Computed values

formula  case  method  remark  result
hydroxylated monoclinic ZrO2 (-111) facet with 4.5 μ-OH groups per nm²  surface Zr atom (bonded to 7 O; 1.5 Å below the adsorbate-free surface's top heavy atom) beside reacted benzotriazole (split into C6H4N3 (on Zr) and H (on O)), coverage 0.75 × 10¹⁴ cm⁻²  PBEsol ΔSCF on r2SCAN+rVV10 geometries  its lab check passed, but had no case like this; other products may be lower; less sure for a transition metal in a compound  core-level Zr 3d5/2 binding-energy shift (relative to the substrate's own line) -0.22 eV
hydroxylated α-Al2O3(0001), with 15.3 bridging OH per nm²  Zr atom (in Cl2Zr; bonded to 2 Cl, and to 4 O of the surface) of the adsorbed product of the step O-H* + O-ZrCl3* → (O)2ZrCl2* + HCl (earlier: ZrCl4 binds at O-H and loses Cl as HCl), coverage 0.73 per nm²  PBEsol ΔSCF on r2SCAN+rVV10 geometries  not checked against measurements; the product may have lower forms; less sure for a transition metal in a compound  core-level Zr 3d5/2 binding-energy shift (relative to Zr bonded to 4 Cl in gaseous ZrCl4) -3.57 eV
low-cristobalite SiO2 (101) facet terminated by single silanols at 4.9/nm²  Zr atom (in C6H20HfN3O3Zr; bonded to 3 O, and to 2 O of the surface) of the adsorbed product of the step Zr-O-H* + Hf(NMe2)4 → Zr-O-Hf(NMe2)3* + HNMe2 (earlier: ZrCl4 binds at O-H and loses Cl as HCl, then H2O replaces the grafted group's Cl with OH, releasing HCl (three times)), coverage 0.61 × 10¹⁴ cm⁻²  r2SCAN ΔSCF on r2SCAN+rVV10 geometries  not checked against measurements; the product may have lower forms; less sure, as electrons probably drifted into a level that the hole pulls down; less sure for a transition metal in a compound  core-level Zr 3d5/2 binding-energy shift (relative to Zr bonded to 4 Cl in gaseous ZrCl4) -1.59 eV; final-state (screening) part of the Zr 3d5/2 shift (relative to Zr bonded to 4 Cl in gaseous ZrCl4) -0.38 eV
Ir(111), with a quarter layer of O in fcc hollows (2×2)  Zr atom (bonded to 3 N and 5 C, and to O of the surface) of intact adsorbed ZrCp(NMe2)3, coverage 0.98 per nm²  r2SCAN ΔSCF on r2SCAN+rVV10 geometries  not checked against measurements; less sure for a transition metal in a compound  core-level Zr 3d5/2 binding-energy shift (relative to Zr bonded to 3 N and 5 C in gaseous ZrCp(NMe2)3, after adding the adsorbate-free surface's work function) 0.67 eV; initial-state part of the Zr 3d5/2 shift (relative to Zr bonded to 3 N and 5 C in gaseous ZrCp(NMe2)3, after adding the adsorbate-free surface's work function) 2.53 eV; final-state (screening) part of the Zr 3d5/2 shift (relative to Zr bonded to 3 N and 5 C in gaseous ZrCp(NMe2)3, after adding the adsorbate-free surface's work function) -1.86 eV